[PBEsol ΔSCF on r²SCAN geometries] m-HfO2(010) sandwiched by W(110) electrodes, Hf atom (bonded to 5 O at 2.08 to 2.17 Å and 1 W at 3.18 Å; 4.3 Å from the defect's centre; 3.0 Å into the monoclinic HfO2(010) from the electrode's outer plane) at C on O's site (1.4 Å outside the electrode's outer plane) in a stack (remark: atoms' shifts narrowly missed their lab check; one small model of the interface; atoms move off their sites; a final state screened by an electron from the metal, up to 1 eV under the poorly screened one; the oxide's binding energies are probably too high): E_B^F(Hf 4f, solid) − E_B^V(Hf 4f, HfF4 gas) = -8.72 eV
[r²SCAN ΔSCF] TiN(111)/Hf0.5Zr0.5O2/TiN(111) heterostructure with an orthorhombic Hf0.5Zr0.5O2 layer, Hf atom (bonded to 5 O at 2.05 to 2.42 Å and 1 Ti at 3.03 Å; 3.8 Å from the defect's centre; 2.7 Å into the orthorhombic Hf0.5Zr0.5O2 from the electrode's outer plane that the polarization points away from) at F on O's site (1.4 Å outside the electrode's outer plane that the polarization points away from) in a stack (remark: atoms' shifts narrowly missed their lab check; one small model of the interface; atoms move off their sites; the stack's own moments are left out; a final state screened by an electron from the metal, up to 1 eV under the poorly screened one; the oxide's binding energies are probably too high): E_B^F(Hf 4f, solid) − E_B^V(Hf 4f, HfF4 gas) = -9.17 eV